| Crystal | Symmetry | Theory | Remark | ΔE_mix vs. I41/amd LaVO4 and I41/amd LaAsO4 [meV atom⁻¹] |
|---|---|---|---|---|
| VLa2AsO8 | I-4m2 | PBEsol+U | doubtful: it includes the strain energy of another functional's geometry | -0.734 |